Simulation summary

wurtzite gallium nitride (P63mc), (B(Ga) + Be(i)) complex, charge 0, C1 but nearly Cs symmetry, local vibrational mode: the 3rd highest of 13 by r2SCAN -> Δω_harm (¹¹B→¹⁰B at defect B) 1.2 cm-1, harmonic wavenumber shift Δν for ¹⁵N-for-¹⁴N substitution at one nitrogen atom 1.43 Å from the defect's boron -6.5 cm-1